DFT-r2SCAN gives a neutral Sc vacancy in Mg2Sc3Pd3 (P63/mcm) (32-atom cell) a density of states within about 0.4 eV of the Fermi level of 0.712 states/eV per atom. GW (G0W0 from r²SCAN) predicts that ZnGeO3 (Pnma) has a calculated widest gap near the Fermi level of 4.349 eV and a calculated gap between filled and empty levels of 4.349 eV. r²SCAN+rVV10 predicts that Sn substituting for Co in Mg2CrCo3S8 (R-3m) (1 in 6) (remark: not the ground state) has a substitution energy of 0.23 eV. DFT-PBEsol gives CaBiO3 (R3) an energy of formation of -1.93 eV per atom. TPSS gives Pb5SSe3Te (I4mm) a mean electron mass of 0.59 electron masses. DFT-PBEsol gives a Sr-for-Ba substitution in tetragonal barium molybdate(VI) (x_Sr = 25%) a calculated widest gap near the Fermi level of 3.925 eV and a calculated gap between filled and empty levels of 3.925 eV. As measured, undoped BaMoO4 (scheelite, I41/a) has an optical gap of 4.3 eV (powder, solid-state synthesis at 900 C, crystallite size 154 nm, UV-Vis absorption). DFT-PBEsol predicts that the (10-10) facet of Mg5In (R32) (thickness t = 7.9 Å) has a work function of 3.60 eV. DFT-HSE06 predicts that SrCd2N2 (P-3m1) has a calculated band gap of 0.46 eV. PBEsol+D3(BJ) predicts that baryte (barium sulphate) has a calculated band gap of 6.11 eV. HISS+SOC gives the (100) surface of Pb2HgS3 (C2/m) (12.0 Å film) an electron affinity of 3.47 eV. DFT-r2SCAN predicts that a (001)-oriented film of SrIr4Ga2Ge4 (about 9 Å thick, orientation given in the ordered crystal's axes, with silicon in place of the outermost germanium) has a calculated band gap of 0.00 eV. DFT-PBEsol predicts that MgAgCl3 (P2_1/m) has a bulk modulus of 15 GPa.